DFT results

## BaP2Pd2 [No. 123], at 2 GPa
DFT (PBE) results
computed VBM–CBM gap: 0.00 eV

## NbO5Ta [No. 11]
PBE0@PBE results
computed VBM–CBM gap: 4.36 eV

## ordered Sc0.8In0.2N [No. 71], biaxially strained by -0.8% in the (010) plane
DFT (PBE) results
computed VBM–CBM gap: 0.63 eV

## zinc-blende MgO
GW (G0W0 from PBE) results
computed VBM–CBM gap: 5.82 eV
observed: MgO (rock-salt, Fm-3m): band gap = 7.8 eV (approximate)